Ir2Ti4C3 (P-3m1) was studied in r2SCAN meta-GGA, where its crystal density equals 9.55 g/cc, its atomisation energy per atom equals 6.93 eV/atom and its DOS(EF) equals 0.277 per eV per atom.
Within r2SCAN meta-GGA, BiAlAgY5 (Fmmm) is found to have a shear modulus of 30 GPa and a Young's modulus E of 76 GPa.
Within DD-RSH-CAM with r2SCAN's spin-orbit coupling, Hg2Ba13Te13 (I4/mmm) is found to have a calculated VBM–CBM gap of 1.80 eV.
Sc2HfO5 (Cmcm) was studied in HSE06 hybrid DFT, where its clamped-ion dielectric permittivity ε(∞) equals 3.62, its min. optical phonon freq. (Γ point) equals 92 cm-1 and its highest zone-centre vibrational frequency including the LO shift equals 837 cm-1.